Calculated properties

Formula & Symmetry & System & Method & Remark & Result \\
\hline
tantalum mononitride (TaN) & P-62m & Br at an interstitial site (Br_i), energetically most favorable site, Br from gaseous Br2 dislodges N and takes its place, 5 Ta and 4 N around Br, host N moved off regular sites & RPBE on rescaled r2SCAN geometries & not checked against measurements; the small cell strains the interstitial, raising its energy & dissolution energy neglecting zero-point vibrations 9.05 eV; solution energy including r2SCAN zero-point energy 9.10 eV \\
tungsten monocarbide (WC) & P-6m2 & Ta-for-W substitution (Ta_W), Δμ_i ≤ 0 and vacancy E_f ≥ 0 as the only bounds on the rich limits, no limits from other compounds & optB86b-vdW on r2SCAN geometries & not checked against measurements & solution energy of Ta under W-rich conditions, relative to bulk Ta -0.16 eV; solution energy of Ta under C-rich conditions, relative to bulk Ta -0.65 eV \\
MoN & Pnma & Pt on N's site & RPBE on r2SCAN geometries & not checked against measurements; the perfect host can distort, which makes this less sure & heat of solution of platinum (references: bulk Pt, N2) 5.09 eV \\
Ti3SiC2 & P63/mmc & La on Ti's site, the lowest of the inequivalent sites & PBEsol on r2SCAN geometries & not checked against measurements & heat of solution of lanthanum (references: bulk La and bulk Ti) 3.03 eV \\
zirconium monocarbide (ZrC) & Fm-3m & Li-for-Zr substitution (Li_Zr) & PBEsol on r2SCAN geometries & not checked against measurements & heat of solution of lithium (references: bulk Li and bulk Zr) 6.31 eV \\
Mo3Al & Pm-3n & Sc on Mo's site & r2SCAN & not checked against measurements & heat of solution of scandium (references: bulk Sc and bulk Mo) 0.52 eV \\
intermetallic OsAl & Pm-3m & Pt-for-Al substitution (Pt_Al), Δμ_i ≤ 0 and vacancy E_f ≥ 0 as the only bounds on the rich limits, no limits from other compounds & RPBE on r2SCAN geometries & not checked against measurements & solution energy of Pt under Os-rich conditions, relative to bulk Pt 0.94 eV; solution energy of Pt under Al-rich conditions, relative to bulk Pt 1.66 eV \\
titanium disilicide (TiSi2) & Cmcm & Al at an interstitial site (Al_i) & RPBE on r2SCAN geometries & not checked against measurements; it pushes an atom of Si off its site & E_sol(Al) vs. bulk Al 4.01 eV \\
rhenium (Re) & P6_3/mmc & N at an interstitial site (N_i), energetically preferred site, N with 6 neighboring Re, referenced to N2 gas & PBEsol on rescaled r2SCAN geometries & the same calculation in r2SCAN missed its lab check on heats of solution & dissolution energy neglecting zero-point vibrations -0.01 eV; solution energy including r2SCAN zero-point energy 0.02 eV \\
nickel disilicide (NiSi2) & Fm-3m & Ru-for-Si substitution (Ru_Si), Δμ_i ≤ 0 and vacancy E_f ≥ 0 as the only bounds on the rich limits, no limits from other compounds & PBEsol on r2SCAN geometries & not checked against measurements & solution energy of Ru under Ni-rich conditions, relative to bulk Ru -0.61 eV; solution energy of Ru under Si-rich conditions, relative to bulk Ru 0.07 eV \\
tantalum disilicide (TaSi2) & P6_222 & hydrogen trapped by the silicon vacancy, H neighboring 2 Ta and 2 Si, vacancy creation included, reference states: H2(g) for added H, elemental silicon for removed Si & RPBE on rescaled r2SCAN geometries & not checked against measurements & dissolution energy neglecting zero-point vibrations 1.99 eV; solution energy including r2SCAN zero-point energy 2.03 eV \\
V2N & P-31m & Ta on V's site & RPBE on r2SCAN geometries & not checked against measurements & heat of solution of tantalum (references: bulk Ta and bulk V) 0.43 eV \\
titanium monosilicide (TiSi) & Pnma & Pt-for-Si substitution (Pt_Si), Δμ_i ≤ 0 and vacancy E_f ≥ 0 as the only bounds on the rich limits, no limits from other compounds & RPBE on r2SCAN geometries & not checked against measurements & solution energy of Pt under Ti-rich conditions, relative to bulk Pt -1.14 eV; solution energy of Pt under Si-rich conditions, relative to bulk Pt 0.34 eV \\
Hf & P63/mmc & interstitial Cr & r2SCAN & not checked against measurements & E_sol(Cr) vs. bulk Cr 2.96 eV \\
WN & Pm-3m & Bi on W's site, rich limits set by the pure elements or spontaneous vacancies, ignoring other compounds & RPBE on r2SCAN geometries & not checked against measurements & solution energy of Bi under W-rich conditions, relative to bulk Bi 6.21 eV; solution energy of Bi under N-rich conditions, relative to bulk Bi 5.74 eV \\
CNTi2 & I4_1/amd & In at an interstitial site (In_i), ordered alloy & optB86b-vdW on r2SCAN geometries & not checked against measurements; it pushes an atom of N off its site & E_sol(In) vs. bulk In 12.30 eV \\
purple gold (AuAl2) & Fm-3m & Li-for-Al substitution (Li_Al), Δμ_i ≤ 0 and vacancy E_f ≥ 0 as the only bounds on the rich limits, no limits from other compounds & optB86b-vdW on r2SCAN geometries & not checked against measurements & solution energy of Li under Au-rich conditions, relative to bulk Li -0.60 eV; solution energy of Li under Al-rich conditions, relative to bulk Li 0.06 eV \\
zirconium boride (ZrB2) & P6/mmm & carbon trapped by the zirconium vacancy, C with 3 B neighbours, host B displaced off lattice sites, vacancy formation included, C from CH4 releasing H2, removed Zr referenced to the pure element & PBEsol on rescaled r2SCAN geometries & not checked against measurements & dissolution energy neglecting zero-point vibrations 9.79 eV; solution energy including r2SCAN zero-point energy 9.24 eV \\
Ti2AlN & P63/mmc & Cl trapped at a vacancy of N, Cl next to 6 Ti, including the vacancy's formation, Cl taken from Cl2 gas, removed N referred to the pure element & r2SCAN & not checked against measurements & dissolution energy neglecting zero-point vibrations 4.47 eV; ZPE-corrected solution energy 4.53 eV \\
NiAl & Pm-3m & La on Al's site, rich limits set by the pure elements or spontaneous vacancies, ignoring other compounds & r2SCAN & not checked against measurements & solution energy of La under Ni-rich conditions, relative to bulk La 2.86 eV; solution energy of La under Al-rich conditions, relative to bulk La 3.92 eV \\
titanium diboride (TiB2) & P6/mmm & Re at an interstitial site (Re_i) & RPBE on r2SCAN geometries & not checked against measurements; may not be converged with the cell's size; it pushes an atom of B off its site & E_sol(Re) vs. bulk Re 12.36 eV \\
aluminium (Al) & Fm-3m & one iodine atom captured by a single vacancy, I neighboring 12 Al, incl. vacancy formation, μ_I from I2(g) & RPBE on rescaled r2SCAN geometries & not checked against measurements & dissolution energy neglecting zero-point vibrations 3.10 eV; solution energy including r2SCAN zero-point energy 3.12 eV \\
titanium monocarbide (TiC) & Fm-3m & Hf-for-Ti substitution (Hf_Ti) & RPBE on r2SCAN geometries & not checked against measurements & heat of solution of hafnium (references: bulk Hf and bulk Ti) 0.26 eV \\
nickel monosilicide (NiSi) & Pnma & Ir-for-Ni substitution (Ir_Ni), Δμ_i ≤ 0 and vacancy E_f ≥ 0 as the only bounds on the rich limits, no limits from other compounds & r2SCAN & not checked against measurements & solution energy of Ir under Ni-rich conditions, relative to bulk Ir -0.57 eV; solution energy of Ir under Si-rich conditions, relative to bulk Ir -1.52 eV \\